First-principles data

crystal  space group  case  theory  remark  result
B-Nb2O5  C2/c  interstitial Fe  DD-RSH-CAM  a lower state may be missing; a further charge may be stable; the carriers may be the host's own; a charge may not be stable; this method missed its lab check  highest stable charge state 6 e
W substituting for Al at the Σ11 (113)[1-10] symmetric tilt grain boundary in L12 Al3Sc  -  one solute atom per 1.11 nm²  GGA-PBEsol  not checked against measurements  segregation energy at the most stable site, relative to a substitutional site in bulk Al3Sc (negative = favorable segregation) -0.11 eV
amorphous In-Ga-Zn-O (In:Ga:Zn = 2:1:3)  -  In atom (bonded to 6 O; 3.77 Å from the defect) at an O vacancy (charge 0; the missing O was bonded to 3 In and 1 Zn; nearest metals In at 1.9 Å, Zn at 2.3 Å, In at 2.4 Å, In at 2.5 Å and Zn at 2.8 Å)  r²SCAN  not checked against measurements; a learned potential made the glass; it may ionize in a larger cell; with the core hole its sign may differ  initial-state ΔBE(In 1s) vs. the In mean in the defect-free film 0.02 eV; ΔE_B(In 1s, initial state) with respect to the same site in the defect-free cell -0.09 eV
clean Cu(111) surface  -  surface Cu atom (bonded to 9 Cu, and to C and Co of the adsorbate; 0.1 Å above the adsorbate-free surface's top heavy atom) beside the adsorbed product of the step CoCp(CO)2 → Co(C5H5)(CO)* + CO*, adsorbed at a surface density of 1.14 × 10¹⁴ per cm²  RPBE ΔSCF on r2SCAN+rVV10 geometries  its lab check passed, but had no case like this; not fully relaxed in its magnetic state; the product may have lower forms  E_B(Cu 2p3/2) (E_F = 0, calibrated to one experimental line) 932.96 eV; Cu 2p3/2 chemical shift referenced to the substrate's own Cu 2p3/2 line 0.15 eV
amorphous SiO2 slab carrying 4.1 F atoms per nm² of surface  -  etch step (*O)3SiF + HF(g) → (*O)2SiF2 + *OH (HF breaking the Si-O back bond), at the Si atom initially bonded to one F (1.56 Å) and three O (1.61, 1.62, 1.64 Å), 1.64 Å bond cleaved, 1.45 nm² surface cell  HSE06-D3(BJ)//r2SCAN+rVV10  one edge is a state of the slab's back; one patch of a glass that a learned potential made; one site of one small amorphous model; the surface is metastable, as it has a lower form  computed band gap of the thin slab before the reaction step, including surface states 7.63 eV; position of the slab's highest filled level prior to reaction, with the vacuum level set to zero -9.82 eV; LUMO level of the slab before the etch step (E_vac = 0) -2.19 eV; computed E_g of the thin slab at the TS, surface states included 7.61 eV; computed E_gap (thin slab, incl. surface states, products adsorbed) 7.67 eV
titanium aluminum nitride (TiAlN2)  No. 141  S trapped at a vacancy of N, S surrounded by 3 Al + 3 Ti + 2 N, incl. vacancy formation, μ_S from gaseous S2, μ_N of the removed atom from elemental N  RPBE on rescaled r2SCAN geometries  not checked against measurements  solution energy without ZPE correction 2.77 eV; impurity solution energy after r2SCAN zero-point correction 2.83 eV
indium zinc oxide (amorphous, 1 In per 2 Zn)  -  Zn atom (bonded to 4 O; to 5 O without the defect; 2.81 Å from the defect) at interstitial H (charge -1; as H on metal; nearest metals Zn at 1.8 Å, In at 1.9 Å, In at 2.3 Å, Zn at 2.8 Å and Zn at 3.2 Å)  LAK on r2SCAN geometries  such values missed their lab check; a learned potential made the glass; usually not the lowest form at this charge; includes a lasting rearrangement of the glass  ⁶⁷Zn quadrupolar coupling constant C_Q -19.0 MHz
near-interface Zn_Al in an a-Al2O3/a-InGaZnO4 stack  -  0.9 Å deep in the a-Al2O3 layer measured from interface 1, bonded to 4 O  r²SCAN  one site in one model; one charge is only metastable; the glass itself may hold the carrier; includes a wider rearrangement of the stack; involves a charge at which the stack's own anions bond to each other; not converged with the cell's size; the same calculation in HSE06 missed its lab check  ε(+1/0) − E_VBM, a-InGaZnO4 0.16 eV; ε(+1/-1) − E_VBM, a-InGaZnO4 0.22 eV
indium gallium oxide (amorphous, 3 In per 1 Ga)  -  O atom (neighbours In at 2.11 Å (which has 5 O), In at 2.23 Å (5 O), In at 2.25 Å (6 O), In at 2.30 Å (6 O); 3.38 Å from the defect) at an O vacancy holding one H (charge +1; as H on metal; the missing O was bonded to 4 In; nearest metals In at 2.2 Å, In at 2.3 Å, In at 2.3 Å, In at 2.4 Å and In at 3.6 Å)  LAK on r2SCAN geometries  such values missed their lab check; a learned potential made the glass  oxygen-17 quadrupolar coupling C_Q -2.05 MHz; electric-field-gradient (EFG) asymmetry η 0.61
indium gallium oxide (amorphous, 1 In per 2 Ga)  -  In atom (bonded to 5 O at 2.05 to 2.22 Å), defect-free, melt-quenched sample 4  LAK on r2SCAN geometries  such values missed their lab check, which had only other elements; a learned potential made the glass  ¹¹⁵In quadrupole coupling C_Q (eQV_zz/h) -194 MHz
amorphous In-Ga-Zn oxide (In:Ga:Zn = 1:3:6)  -  In atom (neighbours O at 2.10, 2.11, 2.13, 2.21 and 2.29 Å; nearest metal Zn at 3.19 Å; 4.59 Å from the defect) at an O vacancy holding one H (charge 0; as H on metal; the missing O was bonded to 1 Ga and 3 Zn; nearest metals Zn at 1.5 Å, Zn at 1.9 Å, Zn at 2.3 Å, Ga at 2.5 Å and In at 3.6 Å)  HSE06 on r2SCAN geometries  not checked against measurements; a learned potential made the glass; it may ionize in a larger cell; this method's Ga and In couplings were 30 to 70% too small in two measured radicals; the isotropic part lacks core polarization; this form is never the stable one in HSE06  ¹¹⁵In isotropic hyperfine coupling constant 167 MHz; principal ¹¹⁵In hyperfine coupling constant of least magnitude 162 MHz; principal hyperfine parameter A_ii of ¹¹⁵In (second largest in magnitude) 162 MHz; principal value of A(¹¹⁵In) with the largest magnitude 177 MHz
an α-In2Se3-type monolayer of GaInSe2Te (Se-Ga-Te-In-Se from the bottom)  -  the polar form is the one with its fourfold metal below, in the reversed form with its fourfold metal above, on the polar form's lattice  HSE06 on r2SCAN+rVV10 geometries  not checked against measurements  total-energy difference E − E(polar) 255.10 meV per 5-atom cell; voltage of the top-side vacuum with respect to the bottom-side vacuum 1.059 V
MoP (molybdenum phosphide)  No. 187  vacancy-mediated indium diffusion, replacing phosphorus, with a phosphorus-site vacancy as its partner  PBEsol on r2SCAN geometries  not checked against measurements; activation energies built on it missed their lab check  migration energy in the (001) plane 1.95 eV; upper bound on the 3D migration barrier 4.63 eV; energy of the highest solute–vacancy exchange transition state above the lowest-energy solute–vacancy pair 1.95 eV
gallium zinc oxide (amorphous, 2 Ga per 1 Zn)  -  H atom (of a hydroxyl; nearest O at 0.967 and 2.19 Å; its O has Zn at 2.02 Å (which has 4 O), Zn at 2.11 Å (5 O), Ga at 2.23 Å (4 O)) at interstitial H (charge -1; as a hydroxyl; nearest metals Ga at 2.5 Å, Zn at 2.5 Å, Zn at 2.5 Å, Ga at 3.0 Å and Ga at 3.0 Å)  HSE06 on r2SCAN geometries  such values missed their lab check, which had only other elements; a learned potential made the glass; metals trap two of the electrons; includes a lasting rearrangement of the glass  ²H quadrupole coupling constant C_Q 0.301 MHz; electric-field-gradient (EFG) asymmetry η 0.05
reaction Ni(acac)2* → Ni(acac)* + acac* on Al/Ni-terminated NiAl(110) precovered with 1.8 CH3CH(CH2)CH3 per nm²  -  1.64 nm² cell, acac: acetylacetonate  RPBE//rev-vdW-DF2  the barrier may be far too high, as the top wasn't joined to the reactant; no saddle, as the path falls straight to the products  maximum energy along the proposed reaction path, relative to the gas-phase reactant 1.14 eV
adsorbed rhenium cluster of 3 atoms on single-layer MoSe2  -  no chemical reaction with the support  rev-vdW-DF2  the same calculation in r2SCAN+rVV10 missed its lab check; rests on an intact structure that is metastable against reacting with the surface  energy difference between heaped or upright and flat-lying structures (former minus latter) -1.24 eV
O vacancy with added S near the interface of monoclinic HfO2(001) on amorphous SiO2  -  distance to interface 1 = 0.2 Å, in m-HfO2  r²SCAN  one site in one model; the defect moves or rebonds away from this site; not checked against measurements  passivation reaction energy (negative if exothermic) exchanging atoms with orthorhombic S8 (Fermi level at mid-gap of monoclinic HfO2) -0.04 eV; passivation reaction energy (negative if exothermic) from H2S, releasing H2 (Fermi level at mid-gap of monoclinic HfO2) 0.24 eV
surface obtained by adding 7.6 F atoms per nm² to bare Mo(100)  -  recoil ejection of MoF from the surface, recoil of 8.575 eV along the outward normal given to the entire MoF group with the ligands it shares with neighbours, 9 Mo–Mo, 1 Mo–F and 1 F–Mo surface bonds, Mo 1.52 Å beneath the top atom, cell area 0.79 nm², 0 K, one trajectory  r2SCAN molecular dynamics  -  max. displacement in the slab as the MoF group gets clear 0.58 Å
bulk NiF2 crystal  P42/mnm  etch reaction NiF2(s) + 2 NH3(g) → NiF2(NH3)2(g)  HSE06-D3(BJ)//r2SCAN+rVV10  only r2SCAN+rVV10 has a lab check's verdict; a structure isn't fully relaxed; another spin state is close in energy  total reaction energy per atom removed 1.03 eV
wurtzite GaN  P63mc  Cd on Ga's site next to Sn on Ga's site, charge +1, spin 1/2, about Cs symmetry, nucleus: Ga with 4 N at 1.94 to 1.95 Å, 4.35 Å from the atom with the most spin, mean of 2 alike  DD-PBE0 on HSE06 geometries  -  ⁶⁹Ga quadrupolar coupling constant C_Q 2.81 MHz; Voronoi atomic spin population ρ 0.000 electrons
reaction Ir(EtCp)(chd)* → Ir(cyclo[C(CHCH3)CHCHCHCH])(chd)* + H* on Ir(111) precovered with 3.7 NH per nm²  -  1.61 nm² cell, chd: 1,3-cyclohexadiene  RPBE//rev-vdW-DF2  the layer has a lower arrangement that the search missed; the search may have missed a lower arrangement of the layer; any barrier to entering the layer is left out  E_a,app (from the gas-phase reactant) 2.10 eV
substitutional As at a Si dangling-bond site back-bonded to three N atoms near the SiO2/Si3N4 interface  -  at a depth of 6.8 Å in amorphous Si3N4 from interface 1  TASK  one site in one model; one charge is only metastable; the glass itself may hold the carrier; the same calculation in HSE06 missed its lab check  ε(+2/0) − E_VBM, a-Si3N4 -0.05 eV; ε(+1/0) − E_VBM, a-Si3N4 -0.30 eV
rutile germanium dioxide  No. 136  point defect Bi_Ge  DD-RSH-CAM  a charge may not be stable; this method missed its lab check on levels  zero-phonon energy for hole capture at a centre of charge 0 3.85 eV; relaxation energy E_rel (hole capture, initial charge 0) 1.19 eV; mean phonon energy ħω for hole capture at q = 0 86 meV; lower limit of the Huang-Rhys parameter for hole capture at q = 0 13.8; classical barrier height E_b for nonradiative h⁺ capture at q = 0 1.50 eV; free-to-bound emission peak (radiative hole capture, initial q = 0) 2.67 eV
amorphous-phase GeS2  -  reaction S-S + H2O → S-OH + H-S of one molecule with one S-S bond, single S–S bond (2.06 Å) chosen for a low TS energy, attacked S with 1 S and 1 Ge neighbours, leaving S with 1 S and 1 Ge neighbours at an angle of 106° to the bond  r2SCAN+rVV10  barely checked against measurements; a learned potential made the glass; other bonds change too; probably about 0.2 eV too low, to judge by coupled cluster on molecules  TS energy (relative to the isolated molecule and bare glass) 1.83 eV; activation energy relative to the molecule's lowest-energy state next to the bond 2.14 eV